First-principles data

Formula & Symmetry & Case & Theory & Remark & Result & experiment \\
\hline
MnFePd3Co3 & P2/m, #10 & biaxial ε∥ = +3%, (010) plane & GGA-PBEsol & - & V/N 12.8 Å^3/atom & - \\
Mg2Pd & P6222 & - & EAM (force field) & doubtful: it relaxed to a cell whose proportions differ from the given one's by over 8% & V/N 20.5 Å^3/atom & - \\
CoPt3Al6 & P3m1 & +2.4% biaxial strain in the (0001) plane, other dimensions held & SevenNet-0 (machine-learned potential) & - & strain-induced change in total energy 15.17 meV per atom; average in-plane normal stress (+ tensile, − compressive) 6.031 GPa & - \\
germanium monosulfide & Fm-3m, #225 & - & LDA & - & compression modulus 76 GPa & GeS (alpha-SnS type, Pnma): bulk modulus 40.7 GPa \\
Pb3SnTi2O9 & Cm & - & LDA & without LO-TO splitting & maximum zone-center phonon frequency (no LO-TO splitting) 801 cm^-1 & - \\
Mo3CrN4 & P2/m, #10 & biaxial ε∥ = +3%, (001) plane & GGA-PBEsol & doubtful & unit-cell edge length a 4.989 Å; cell parameter along the b axis 2.888 Å; unit-cell parameter c 5.426 Å; mass density 8.410 g/cc; average nearest-neighbor distance 2.120 Å; shortest Mo–neighbor distance in the first coordination shell 2.131 Å & - \\
MnCoPtNi & Pmmm & - & PET-OMat-S (machine-learned potential) & - & compression modulus 119 GPa & - \\
MoWTe4 & - & two-dimensional structure & GGA-PBEsol & - & calculated Eg^dir 1.181 eV & - \\